Calculated properties

FeMn2CSn (P4/mmm) | PBEsol (remark: doubtful: it includes the strain energy of another functional's geometry) | formation energy -0.06 eV/atom
Th2Sn (I4/mcm) | r2SCAN+SOC | formation energy -0.53 eV/atom
Ge2MgO5Pb (#156) | vdW-DF-cx (remark: doubtful: it includes the strain energy of another functional's geometry) | formation energy -1.25 eV/atom
HfZrTi2O8 (Pmm2) | r²SCAN | formation energy -3.42 eV/atom
BiO6RuTi2 (#146) | LDA (remark: doubtful: it includes the strain energy of another functional's geometry) | formation energy -2.22 eV/atom
As2In3Sb (#119) | SevenNet-l3i5 (machine-learned potential) | formation energy -0.19 eV/atom
AlGaInSb3 (#156) | PBE | formation energy -0.13 eV/atom
ordered Sn0.5Ge0.5S2 (#65) | PBE | formation energy -0.09 eV/atom
Au2COPb (#38) | PBEsol | formation energy 0.44 eV/atom
HgMg2Se4Zn (#99) | PBE+D3 (remark: doubtful: it includes the strain energy of another functional's geometry) | formation energy -0.76 eV/atom
ordered Sc0.75Al0.25N (#166) | SevenNet-l3i5 (machine-learned potential) | formation energy -1.72 eV/atom
ordered Ta0.5Nb0.5N (#174) | PBEsol | formation energy -1.37 eV/atom
PdCoSi2 (P4/mmm) | MACE-MPA-0 (machine-learned potential) (remark: doubtful: it relaxed to a cell whose proportions differ from the given one's by over 8%) | formation energy -0.35 eV/atom
In6N8SiZn (#156) | LDA (remark: doubtful: it includes the strain energy of another functional's geometry) | formation energy -0.49 eV/atom
Mo2NiRu2Si4 (#156) | PBEsol | formation energy -0.08 eV/atom
GeO6TiZn2 (#146) | MACE-MPA-0 (machine-learned potential) | formation energy -2.07 eV/atom